First-principles data

Q: What does r2SCAN meta-GGA give for orthorhombic Pd6Ag5Bi in Cmmm?
A: The volume per atom is 16.6 A^3/atom.

Task: estimate the HSE06+D3 result for a sheet of TeS2 in C2 (2 layers).
Answer: calculated lowest direct band-gap energy E_dir 2.884 eV

Q: What does AK13 give for monoclinic ordered Hf0.5Ti0.5PtS4 in P2/m?
A: The calculated energy band gap is 1.13 eV.

Q: What does HSE06 hybrid DFT give for the neutral Va_As defect (site 2 of 5) in trigonal Al6As5Sb in P3m1 (supercell of 48 atoms) (remark: doubtful)?
A: The net spin magnetization integrated over the cell is 0.500 μB and the max. atomic spin moment ms is 0.038 μB.